First-principles data

At the r²SCAN+rVV10 level, the reaction Si-O + HF → Si-F + H-O of one molecule with one Si-O bond in OSG (SiCOH) with a Si-CH2-Si to Si-O-Si ratio of 1:3 (Si32C16O48H32 cell) (at one 1.63 Å bond picked for a low transition state, with the attacked Si bonded to 3 O and 1 C, and the leaving O to 2 Si at an angle of 138° to the bond) (remark: not checked against measurements; the glass is a bond-switching model) shows an energy of the molecule beside the bond before it reacts (relative to the free gas and the empty glass) of -0.49 eV. According to rev-vdW-DF2 on r²SCAN+rVV10 geometries, the reaction Si-O + H2O → Si-OH + H-O of one molecule with one Si-O bond in a-SiO2 with OH:Si = 1:6 (Si36O75H6 cell) (at one 1.62 Å bond picked for a low product, with the attacked Si bonded to 4 O, and the leaving O to 2 Si at an angle of 152° to the bond) (remark: not checked against measurements; the glass is a bond-switching model) has an energy of the molecule beside the bond before it reacts (relative to the free gas and the empty glass) of -0.73 eV. At the r²SCAN+rVV10 level, the reaction Si-F + HF → Si-F + HF of one molecule with one Si-F bond in FSG dielectric (SiOF) with [F] = 7 at.% (Si36F8O68) (at one 1.59 Å bond picked as typical, with the attacked Si bonded to 1 F and 3 O, and the leaving F to 1 Si) (remark: not checked against measurements; the glass is a bond-switching model) shows an energy of the molecule beside the bond before it reacts (relative to the free gas and the empty glass) of -0.50 eV. According to PBE0-D3(BJ) on r²SCAN+rVV10 geometries, the reaction Si-CH3 + NH3 → Si-NH2 + CH4 of one molecule with one Si-CH3 bond in amorphous organosilicate dielectric (SiCOH) averaging 0.67 methyl groups per silicon atom (simulated as Si27C18O45H54) (at one 1.84 Å bond picked as typical, with the attacked Si bonded to 3 O and 1 C, and the leaving C to 3 H and 1 Si at angles of 109°, 110° and 113° to the bond) (remark: not checked against measurements; the glass is a bond-switching model) has an energy of the molecule beside the bond before it reacts (relative to the free gas and the empty glass) of -0.26 eV. According to r²SCAN on r²SCAN+rVV10 geometries, the reaction Al-O + NH3 → Al-NH2 + H-O of one molecule with one Al-O bond in amorphous HfAl2O5 (at one 1.8 Å bond picked for a low transition state, with the attacked Al bonded to 4 O, and the leaving O to 3 Al at angles of 120° and 131° to the bond) (remark: not checked against measurements; a learned potential made the glass; other bonds change too; the search is unsure in glasses with a metal; includes a lasting rearrangement of the glass) has an energy of the molecule beside the bond before it reacts (relative to the free gas and the empty glass) of 0.57 eV. At the rev-vdW-DF2 on r²SCAN+rVV10 geometries level, the reaction Si-N + CH3OH → Si-OCH3 + H-N of one molecule with one Si-N bond in SiN:H (amorphous, H content 20 at.%, model Si44N62H26) (at one 1.76 Å bond picked as typical, with the attacked Si bonded to 4 N, and the leaving N to 3 Si at angles of 120° and 122° to the bond) (remark: not checked against measurements; the glass is a bond-switching model; other bonds change too; includes a lasting rearrangement of the glass) shows an energy of the molecule beside the bond before it reacts (relative to the free gas and the empty glass) of 0.74 eV. At the rev-vdW-DF2 on r²SCAN+rVV10 geometries level, the reaction Si-CH3 + H2O → Si-OH + CH4 of one molecule with one Si-CH3 bond in organosilicate glass (SiCOH) with one methyl group to each Si (modelled as Si22C22O33H66) (at one 1.84 Å bond picked as typical, with the attacked Si bonded to 3 O and 1 C, and the leaving C to 3 H and 1 Si at angles of 109°, 111° and 113° to the bond) (remark: not checked against measurements; the glass is a bond-switching model) shows an energy of the molecule beside the bond before it reacts (relative to the free gas and the empty glass) of 0.02 eV. At the rev-vdW-DF2 on r²SCAN+rVV10 geometries level, the reaction Si-CH3 + H2 → Si-H + CH4 of one molecule with one Si-CH3 bond in methylated silica glass (SiCOH) with three Si atoms per methyl group (simulation cell Si30C10O55H30) (at one 1.83 Å bond picked as typical, with the attacked Si bonded to 3 O and 1 C, and the leaving C to 3 H and 1 Si at angles of 110°, 111° and 112° to the bond) (remark: not checked against measurements; the glass is a bond-switching model) shows an energy of the molecule beside the bond before it reacts (relative to the free gas and the empty glass) of 0.02 eV. At the r²SCAN on r²SCAN+rVV10 geometries level, the reaction Ta-O + H2O → Ta-OH + H-O of one molecule with one Ta-O bond in glassy Ta2O5 (at one 2.06 Å bond picked for a low transition state, with the attacked Ta bonded to 5 O, and the leaving O to 2 Ta at an angle of 139° to the bond) (remark: not checked against measurements; a learned potential made the glass; other bonds change too; the search is unsure in glasses with a metal) shows an energy of the molecule beside the bond before it reacts (relative to the free gas and the empty glass) of -0.54 eV. At the PBE0-D3(BJ) on r²SCAN+rVV10 geometries level, the reaction Si-H + H2O → Si-OH + H2 of one molecule with one Si-H bond in hydrogenated amorphous silicon carbonitride (SiCN:H) with 39% H (modelled as Si36N22C28H54) (at one 1.49 Å bond picked for a low transition state, with the attacked Si bonded to 1 H, 2 N and 1 C, and the leaving H to 1 Si) (remark: not checked against measurements; the glass is a bond-switching model) shows an energy of the molecule beside the bond before it reacts (relative to the free gas and the empty glass) of -0.38 eV. According to r²SCAN on r²SCAN+rVV10 geometries, the reaction P-O + NH3 → P-NH2 + H-O of one molecule with one P-O bond in borophosphosilicate glass (BPSG) with 3 B and 2 P atoms per 14 Si atoms (Si28B6P4O75 cell) (at one 1.58 Å bond picked as typical, with the attacked P bonded to 4 O, and the leaving O to 1 B and 1 P at an angle of 140° to the bond) (remark: not checked against measurements; the glass is a bond-switching model; other bonds change too) has an energy of the molecule beside the bond before it reacts (relative to the free gas and the empty glass) of -0.52 eV. According to r²SCAN on r²SCAN+rVV10 geometries, the reaction Si-O + H2 → Si-H + H-O of one molecule with one Si-O bond in glassy SiO2 (at one 1.63 Å bond picked as typical, with the attacked Si bonded to 4 O, and the leaving O to 2 Si at an angle of 142° to the bond) (remark: not checked against measurements; a learned potential made the glass) has an energy of the molecule beside the bond before it reacts (relative to the free gas and the empty glass) of -0.04 eV. At the rev-vdW-DF2 on r²SCAN+rVV10 geometries level, the reaction Si-O + H2O → Si-OH + H-O of one molecule with one Si-O bond in glassy Si2N2O (at one 1.63 Å bond picked for a low transition state, with the attacked Si bonded to 3 O and 1 N, and the leaving O to 2 Si at an angle of 120° to the bond) (remark: not checked against measurements; a learned potential made the glass) shows an energy of the molecule beside the bond before it reacts (relative to the free gas and the empty glass) of -0.60 eV. According to PBE0-D3(BJ) on r²SCAN+rVV10 geometries, the reaction Al-O + NH3 → Al-NH2 + H-O of one molecule with one Al-O bond in amorphous Al2O3 (at one 1.77 Å bond picked as typical, with the attacked Al bonded to 4 O, and the leaving O to 3 Al at angles of 115° and 118° to the bond) (remark: not checked against measurements; a learned potential made the glass; other bonds change too; the search is unsure in glasses with a metal) has an energy of the molecule beside the bond before it reacts (relative to the free gas and the empty glass) of 0.93 eV. At the r²SCAN+rVV10 level, the reaction Si-O + HF → Si-F + H-O of one molecule with one Si-O bond in borosilicate glass with four B to 15 Si (modelled as Si30B8O72) (at one 1.63 Å bond picked as typical, with the attacked Si bonded to 4 O, and the leaving O to 2 Si at an angle of 124° to the bond) (remark: not checked against measurements; the glass is a bond-switching model) shows an energy of the molecule beside the bond before it reacts (relative to the free gas and the empty glass) of -0.44 eV. At the r²SCAN on r²SCAN+rVV10 geometries level, the reaction Si-N + NH3 → Si-NH2 + H-N of one molecule with one Si-N bond in glassy Hf2Si2O5N2 (at one 1.78 Å bond picked for a low transition state and for a low product, with the attacked Si bonded to 3 O and 1 N, and the leaving N to 3 Si at angles of 116° and 120° to the bond) (remark: not checked against measurements; a learned potential made the glass; the search is unsure in glasses with a metal) shows an energy of the molecule beside the bond before it reacts (relative to the free gas and the empty glass) of 0.15 eV. According to r²SCAN on r²SCAN+rVV10 geometries, the reaction Si-O + HF → Si-F + H-O of one molecule with one Si-O bond in glassy Al2SiO5 (at one 1.58 Å bond picked for a low transition state, with the attacked Si bonded to 4 O, and the leaving O to 1 Si and 1 Al at an angle of 142° to the bond) (remark: not checked against measurements; a learned potential made the glass; the search is unsure in glasses with a metal) has an energy of the molecule beside the bond before it reacts (relative to the free gas and the empty glass) of -0.58 eV. At the PBE0-D3(BJ) on r²SCAN+rVV10 geometries level, the reaction C=C + HF → C(F)-CH of one molecule with one C=C bond in C96H54 model of a-C:H at 36 at% H (at one 1.37 Å bond picked for a low product, with the attacked C bonded to 1 H and 2 C, and the double bond's other C to 3 C at angles of 108° and 127° to the bond) (remark: not checked against measurements; the glass is a bond-switching model) shows an energy of the molecule beside the bond before it reacts (relative to the free gas and the empty glass) of -0.32 eV. At the r²SCAN on r²SCAN+rVV10 geometries level, the reaction Si-H + H2O → Si-OH + H2 of one molecule with one Si-H bond in silicon-rich hydrogenated amorphous silicon nitride (SiN:H) with 13% H (modelled as Si52N56H16) (at one 1.49 Å bond picked as typical, with the attacked Si bonded to 1 H, 1 N and 2 Si, and the leaving H to 1 Si) (remark: not checked against measurements; the glass is a bond-switching model) shows an energy of the molecule beside the bond before it reacts (relative to the free gas and the empty glass) of -0.52 eV. According to r²SCAN+rVV10, the reaction Si-N + H2O → Si-OH + H-N of one molecule with one Si-N bond in a-SiCN:H (21 at.% H, Si46N32C26H28) (at one 1.79 Å bond picked as typical, with the attacked Si bonded to 3 N and 1 C, and the leaving N to 3 Si at angles of 116° and 120° to the bond) (remark: not checked against measurements; the glass is a bond-switching model; this glass's gap and easiest reactions may be those of defects) has an energy of the molecule beside the bond before it reacts (relative to the free gas and the empty glass) of -0.58 eV. At the r²SCAN on r²SCAN+rVV10 geometries level, the reaction As-Se + H2O → As-OH + H-Se of one molecule with one As-Se bond in glassy As2Se3 (at one 2.4 Å bond picked for a low transition state and for a low product, with the attacked As bonded to 3 Se, and the leaving Se to 2 As at an angle of 86° to the bond) (remark: not checked against measurements; a learned potential made the glass) shows an energy of the molecule beside the bond before it reacts (relative to the free gas and the empty glass) of 0.86 eV. According to rev-vdW-DF2 on r²SCAN+rVV10 geometries, the reaction Al-N + H2 → Al-H + H-N of one molecule with one Al-N bond in glassy AlN (at one 2.04 Å bond picked for a low transition state, with the attacked Al bonded to 4 N, and the leaving N to 4 Al at angles of 87°, 114° and 116° to the bond) (remark: not checked against measurements; a learned potential made the glass; the search is unsure in glasses with a metal) has an energy of the molecule beside the bond before it reacts (relative to the free gas and the empty glass) of 0.45 eV. According to PBE0-D3(BJ) on r²SCAN+rVV10 geometries, the reaction P-O + HF → P-F + H-O of one molecule with one P-O bond in phosphosilicate glass (PSG) with P:Si = 1:8 (Si32P4O74 model) (at one 1.55 Å bond picked as typical, with the attacked P bonded to 4 O, and the leaving O to 1 P and 1 Si at an angle of 147° to the bond) (remark: not checked against measurements; the glass is a bond-switching model) has an energy of the molecule beside the bond before it reacts (relative to the free gas and the empty glass) of -0.47 eV. According to rev-vdW-DF2 on r²SCAN+rVV10 geometries, the reaction Si-O + H2O → Si-OH + H-O of one molecule with one Si-O bond in glassy CaMgSi2O6 (at one 1.61 Å bond picked for a low transition state, with the attacked Si bonded to 4 O, and the leaving O to 1 Si and 3 Ca at angles of 94°, 105° and 136° to the bond) (remark: not checked against measurements; a learned potential made the glass; other bonds change too; the search is unsure in glasses with a metal) has an energy of the molecule beside the bond before it reacts (relative to the free gas and the empty glass) of -0.61 eV.